## the reaction SiI3OH* → SiI3* + OH* on Si-terminated hexagonal MoSi2(10-11)
r²SCAN+rVV10//rev-vdW-DF2 results
remark: the same calculation in rev-vdW-DF2 missed its lab check; the surface itself rearranges
forward barrier E<sub>a</sub>,fwd, referenced to the adsorbed reactant: 0.78 eV
saddle-point energy with respect to the gaseous reactant: -0.06 eV

## reaction C6H6* → cyclo[CCHCHCHCHCH]* + H* on Si/Ti-terminated Ti5Si3(0001)
optB88-vdW//rev-vdW-DF2 results
remark: the same calculation in rev-vdW-DF2 missed its lab check; the program warned about an electronic state
forward barrier E<sub>a</sub>,fwd, referenced to the adsorbed reactant: 1.10 eV
saddle-point energy with respect to the gaseous reactant: -0.70 eV

## dissociation of adsorbed N₂H₄ into 2 adsorbed NH₂ on Mo(110) at a Cl precoverage of 5.3 nm⁻², 1.12 nm² cell
RPBE//rev-vdW-DF2 results
remark: the layer rearranges into a higher form than its reference, and a lower one may exist
forward barrier E<sub>a</sub>,fwd, referenced to the adsorbed reactant: 0.30 eV
reverse barrier height, E<sub>b</sub>,rev, from products at infinite separation on the surface: 2.45 eV
transition-state energy relative to that on the clean surface, both referenced to the gas phase: 0.44 eV

## reaction Ir(CH2CHCHCH2)(Cp)* → Ir(CH2CHCCH2)(Cp)* + H* on Ir(111) precovered with 7.4 O per nm², simulation cell of 1.61 nm² in the surface plane
rev-vdW-DF2 results
remark: this method missed its lab check on clean surfaces' barriers
forward barrier E<sub>a</sub>,fwd, referenced to the adsorbed reactant: 0.53 eV
transition-state energy relative to that on the clean surface, both referenced to the gas phase: 0.14 eV

## reaction ZrCpCl* → Zr(Cp)* + Cl* on Al-terminated D023-ZrAl3(110)
RPBE//rev-vdW-DF2 results
forward barrier E<sub>a</sub>,fwd, referenced to the adsorbed reactant: 0.46 eV

## reaction SiCl<sub>4</sub>* → SiCl<sub>3</sub>* + Cl* on Si-terminated CoSi<sub>2</sub>(111) precovered with 9.0 Cl per nm², simulation cell of 1.12 nm² in the surface plane
rev-vdW-DF2 results
remark: this method missed its lab check on clean surfaces' barriers; the surface itself rearranges; the barrier may be too high, as the path starts above the reactants' lowest state; the saddle has no imaginary mode on a rigid slab; the layer rearranges into a higher form than its reference, and a lower one may exist; may include a further rebuilding of the surface; the saddle is mainly another motion than the bond's breaking
forward barrier E<sub>a</sub>,fwd, referenced to the adsorbed reactant: 3.25 eV

## reaction H2* → 2 H* on Si-terminated IrSi(011) (axes b < a < c) precovered with 7.6 Si per nm², simulation cell of 1.57 nm² in the surface plane
r²SCAN+rVV10//rev-vdW-DF2 results
remark: the same calculation in rev-vdW-DF2 missed its lab check on clean surfaces' barriers
forward barrier E<sub>a</sub>,fwd, referenced to the adsorbed reactant: 0.25 eV
reverse barrier height, E<sub>b</sub>,rev, from products at infinite separation on the surface: 1.48 eV
saddle-point energy with respect to the gaseous reactant: 0.17 eV

## TaF* → Ta* + F* on Al-terminated Al<sub>3</sub>Ta(110) with 9.3 C/nm² precoverage, simulation cell of 1.4 nm² in the surface plane
rev-vdW-DF2 results
remark: this method missed its lab check on clean surfaces' barriers; the surface itself rearranges; the layer rearranges into a lower form than its reference; an adsorbed state may be short-lived; the layer has a lower arrangement that the search missed; the barrier may be too high, as the path starts above the reactants' lowest state; the saddle has no imaginary mode on a rigid slab; counts from the reactant's rearranged layer; the top may be too high, as its layer is in a higher form than the reactant's; the search may have missed a lower arrangement of the layer; may include a further rebuilding of the surface; the barrier may be too low, as DFT didn't follow the whole path
forward barrier E<sub>a</sub>,fwd, referenced to the adsorbed reactant: 1.63 eV

## the reaction SiH3N(CH3)2* → SiH2N(CH3)2* + H* on Co/Si-terminated CoSi(100) precovered with 8.5 Cl per nm², 1.17 nm² cell
rev-vdW-DF2 results
remark: this method missed its lab check on clean surfaces' barriers; the surface itself rearranges; the layer rearranges into a higher form than its reference, and a lower one may exist
forward barrier E<sub>a</sub>,fwd, referenced to the adsorbed reactant: 0.70 eV

## the reaction Si3H8* → SiH3SiH2SiH2* + H* on Si-terminated C54-TiSi2(111) precovered with 15.4 F per nm², 1.36 nm² cell
rev-vdW-DF2 results
remark: this method missed its lab check on clean surfaces' barriers; the surface itself rearranges; the layer rearranges into a lower form than its reference; an adsorbed state may be short-lived; it may split as it lands; the layer has a lower arrangement that the search missed; counts from the reactant's rearranged layer; may include a further rebuilding of the surface
forward barrier E<sub>a</sub>,fwd, referenced to the adsorbed reactant: 1.43 eV

## surface reaction O<sub>2</sub>(ad) → 2 O(ad) on Ru(0001) with coadsorbed CH<sub>3</sub> (5.9 nm⁻²), simulation cell of 1.02 nm² in the surface plane
r²SCAN+rVV10//rev-vdW-DF2 results
remark: the same calculation in rev-vdW-DF2 missed its lab check on clean surfaces' barriers; an adsorbed state may be short-lived
forward barrier E<sub>a</sub>,fwd, referenced to the adsorbed reactant: 0.11 eV

## bond scission step Si(CH<sub>3</sub>)<sub>3</sub>(OC(CH<sub>3</sub>)(CHC(CH<sub>3</sub>)(O)))(ad) → Si(CH<sub>3</sub>)<sub>2</sub>(OC(CH<sub>3</sub>)(CHC(CH<sub>3</sub>)(O)))(ad) + CH<sub>3</sub>(ad) at the (111) face of Pt
rev-vdW-DF2 results
remark: this method missed its lab check
forward barrier E<sub>a</sub>,fwd, referenced to the adsorbed reactant: 1.12 eV
saddle-point energy with respect to the gaseous reactant: -0.69 eV

## reaction Ta((CH3)3CN)(HN(CH3)2)(N(CH3)2)2N* → Ta((CH3)3CN)(N(CH3)2)2N* + HN(CH3)2* on N-terminated ε-TaN(10-11)
rev-vdW-DF2 results
remark: this method missed its lab check
forward barrier E<sub>a</sub>,fwd, referenced to the adsorbed reactant: 0.39 eV

## reaction Al(N(CH3)2)Cl2* → AlCl2* + N(CH3)2* on Al/Cu-terminated η2-CuAl(001) (axes b < c < a)
rev-vdW-DF2 results
remark: this method missed its lab check
forward barrier E<sub>a</sub>,fwd, referenced to the adsorbed reactant: 1.22 eV
saddle-point energy with respect to the gaseous reactant: -1.43 eV

## dissociation of adsorbed Nb(CH<sub>3</sub>)<sub>3</sub>Cl<sub>2</sub> into Nb(CH<sub>2</sub>)(CH<sub>3</sub>)<sub>2</sub>Cl<sub>2</sub>* and H* on Si-terminated NbSi<sub>2</sub>(10-12) bearing 3.3 N(CH<sub>3</sub>)<sub>2</sub> per nm², simulation cell of 1.53 nm² in the surface plane
r²SCAN+rVV10//rev-vdW-DF2 results
remark: the same calculation in rev-vdW-DF2 missed its lab check on clean surfaces' barriers; the layer rearranges into a higher form than its reference, and a lower one may exist; the search may have missed a lower arrangement of the layer
forward barrier E<sub>a</sub>,fwd, referenced to the adsorbed reactant: 0.51 eV
saddle-point energy with respect to the gaseous reactant: -0.43 eV
transition-state energy relative to that on the clean surface, both referenced to the gas phase: 0.72 eV

## reaction Rh(hfac)(CO)2* → Rh(CO)2* + hfac* on Rh(111) precovered with 11.4 Al per nm², 1.57 nm² cell, hfac: hexafluoroacetylacetonate
RPBE//rev-vdW-DF2 results
remark: the surface itself rearranges; it may split as it lands; the layer has a lower arrangement that the search missed; the search may have missed a lower arrangement of the layer
forward barrier E<sub>a</sub>,fwd, referenced to the adsorbed reactant: 0.40 eV

## dissociation of adsorbed WOF<sub>4</sub> into adsorbed WF<sub>4</sub> and O on Cl-covered, Si-terminated tetragonal WSi<sub>2</sub>(112) (6.4 Cl nm⁻²), simulation cell of 1.24 nm² in the surface plane
optB88-vdW//rev-vdW-DF2 results
remark: the same calculation in rev-vdW-DF2 missed its lab check on clean surfaces' barriers; the surface itself rearranges; the layer has a lower arrangement that the search missed; the saddle has no imaginary mode on a rigid slab; may include a further rebuilding of the surface
forward barrier E<sub>a</sub>,fwd, referenced to the adsorbed reactant: 1.76 eV

## the reaction SiHBr2* → SiHBr* + Br* on Si-terminated Mo5Si3(110)
rev-vdW-DF2 results
remark: this method missed its lab check
forward barrier E<sub>a</sub>,fwd, referenced to the adsorbed reactant: 0.78 eV

## the reaction CH3CNCH3* → CH3CNCH2* + H* on Al/Cu-terminated θ-CuAl2(101)
RPBE//rev-vdW-DF2 results
forward barrier E<sub>a</sub>,fwd, referenced to the adsorbed reactant: 1.19 eV

## surface step Al(CH<sub>3</sub>)<sub>2</sub>Cl(ads) → Al(CH<sub>3</sub>)Cl(ads) + CH<sub>3</sub>(ads) on Al/Ni-terminated NiAl(110) with a preadsorbed iPr-amd coverage of 1.2 nm⁻², 1.64 nm² cell, iPr-amd: N,N'-diisopropylacetamidinate
RPBE//rev-vdW-DF2 results
remark: the barrier may be too high, as the path starts above the reactants' lowest state; the saddle has no imaginary mode on a rigid slab; the reactant is unbound in this method, so this means little
forward barrier E<sub>a</sub>,fwd, referenced to the adsorbed reactant: 0.48 eV

## reaction HfCp2N* → HfCp2* + N* on Hf/N-terminated HfN(100)
optB88-vdW//rev-vdW-DF2 results
remark: the same calculation in rev-vdW-DF2 missed its lab check; an adsorbate's ring lies on the surface, and has nearly left its metal; the barrier may be far too high, as the path may not begin at the reactant's lowest pose
forward barrier E<sub>a</sub>,fwd, referenced to the adsorbed reactant: 2.70 eV

## Cl loss from SiH<sub>2</sub>Cl<sub>2</sub>* to give SiH<sub>2</sub>Cl* and Cl* on the Si-terminated (111) facet of NiSi<sub>2</sub> already carrying 15.6 Ni adatoms per nm², simulation cell of 1.15 nm² in the surface plane
optB88-vdW//rev-vdW-DF2 results
remark: the same calculation in rev-vdW-DF2 missed its lab check on clean surfaces' barriers; an adsorbed state may be short-lived; it may split as it lands
forward barrier E<sub>a</sub>,fwd, referenced to the adsorbed reactant: 0.30 eV

## decomposition of adsorbed CH<sub>2</sub> to adsorbed CH and adsorbed H on silicon-terminated HfSi(210) (indexed with b < c < a)
rev-vdW-DF2 results
remark: this method missed its lab check
forward barrier E<sub>a</sub>,fwd, referenced to the adsorbed reactant: 0.97 eV

## Al(CH<sub>3</sub>)<sub>2</sub>Cl* → Al(CH<sub>3</sub>)<sub>2</sub>* + Cl* on Al/Rh-terminated RhAl(110) with 5.9 Cl/nm² preadsorbed, simulation cell of 1.01 nm² in the surface plane
optB88-vdW//rev-vdW-DF2 results
remark: the same calculation in rev-vdW-DF2 missed its lab check on clean surfaces' barriers; the layer rearranges into a higher form than its reference, and a lower one may exist; an adsorbed state may be short-lived; only an estimate, as no saddle converged
forward barrier E<sub>a</sub>,fwd, referenced to the adsorbed reactant: 0.66 eV

## the reaction Ru(dmbd)* → Ru* + dmbd* on Al/Ru-terminated RuAl(110), dmbd: 2,3-dimethylbutadiene
rev-vdW-DF2 results
remark: this method missed its lab check; a much lower path may exist; DFT didn't follow the whole path
forward barrier E<sub>a</sub>,fwd, referenced to the adsorbed reactant: 1.15 eV

## reaction Al(CH3)2Cl* → Al(CH3)Cl* + CH3* on Al-terminated γ-TiAl(110) precovered with 17.5 F per nm², simulation cell of 1.37 nm² in the surface plane
r²SCAN+rVV10//rev-vdW-DF2 results
remark: the same calculation in rev-vdW-DF2 missed its lab check on clean surfaces' barriers; the surface itself rearranges; the layer has a lower arrangement that the search missed; the barrier may be too high, as the path starts above the reactants' lowest state; the search may have missed a lower arrangement of the layer; may include a further rebuilding of the surface; DFT didn't follow the whole path; the slab's lower magnetic state isn't used
forward barrier E<sub>a</sub>,fwd, referenced to the adsorbed reactant: 1.17 eV

## the reaction SiH2Cl2* → SiH2Cl* + Cl* on Si-terminated Mo3Si(110) precovered with 3.7 N(CH3)2 per nm², 1.35 nm² cell
r²SCAN+rVV10//rev-vdW-DF2 results
remark: the same calculation in rev-vdW-DF2 missed its lab check on clean surfaces' barriers; the layer rearranges into a higher form than its reference, and a lower one may exist; the search may have missed a lower arrangement of the layer
forward barrier E<sub>a</sub>,fwd, referenced to the adsorbed reactant: 0.40 eV
reverse barrier height, E<sub>b</sub>,rev, from products at infinite separation on the surface: 0.23 eV
saddle-point energy with respect to the gaseous reactant: -1.04 eV
transition-state energy relative to that on the clean surface, both referenced to the gas phase: 0.31 eV

## the reaction Ti(CH3)Cl3* → Ti(CH2)Cl3* + H* on Al-terminated Al3Ti(110) precovered with 7.1 CH3 per nm², 1.4 nm² cell
RPBE//rev-vdW-DF2 results
remark: an adsorbed state may be short-lived; the layer has a lower arrangement that the search missed; the layer rearranges into a higher form than its reference, and a lower one may exist; the search may have missed a lower arrangement of the layer; the layer is metastable; a lower path may have been missed; the reactant is unbound in this method, so this means little
forward barrier E<sub>a</sub>,fwd, referenced to the adsorbed reactant: 3.39 eV

## reaction Ni(CH2CHCH2)(Cp)* → Ni(CH2CHCH)(Cp)* + H* on Ni/Si-terminated NiSi(010) (axes b < a < c)
RPBE//rev-vdW-DF2 results
forward barrier E<sub>a</sub>,fwd, referenced to the adsorbed reactant: 0.82 eV
saddle-point energy with respect to the gaseous reactant: 0.20 eV

## the reaction RhF6* → RhF5* + F* on Si-terminated MnP-type RhSi(011) (axes b < a < c) precovered with 10.1 F per nm², 1.58 nm² cell
RPBE//rev-vdW-DF2 results
remark: the surface itself rearranges; it may split as it lands; the layer has a lower arrangement that the search missed; the saddle has no imaginary mode on a rigid slab; a structure isn't fully relaxed; the layer rearranges into a higher form than its reference, and a lower one may exist; may include a further rebuilding of the surface
forward barrier E<sub>a</sub>,fwd, referenced to the adsorbed reactant: 0.32 eV

## reaction ScCp2Cl* → ScCpCl* + (Cp)* on Al/Sc-terminated Al3Sc(111) precovered with 10.3 Sc per nm², simulation cell of 2.03 nm² in the surface plane
r²SCAN+rVV10//rev-vdW-DF2 results
remark: the same calculation in rev-vdW-DF2 missed its lab check on clean surfaces' barriers; the program warned about an electronic state; an adsorbed state may be short-lived; it may split as it lands; may include the slab's own magnetism; DFT didn't follow the whole path
forward barrier E<sub>a</sub>,fwd, referenced to the adsorbed reactant: 0.45 eV

## reaction CoH(tmeda)Cl* → Co(tmeda)Cl* + H* on Co(0001), tmeda: tetramethylethylenediamine
RPBE//rev-vdW-DF2 results
remark: only an estimate, as no saddle converged
forward barrier E<sub>a</sub>,fwd, referenced to the adsorbed reactant: 0.66 eV